Calculated properties

HfSSe$_{7}$Sn$_{3}$ (P3m1) by r2SCAN+D3(BJ) (remark: without LO-TO splitting) -> highest phonon wavenumber at q = 0 (without LO–TO splitting) 319 cm⁻¹
MgPb$_{4}$S$_{5}$ (R$\bar{3}$m), P = 0.5 GPa by r2SCAN (remark: without LO-TO splitting) -> highest phonon wavenumber at q = 0 (without LO–TO splitting) 287 cm⁻¹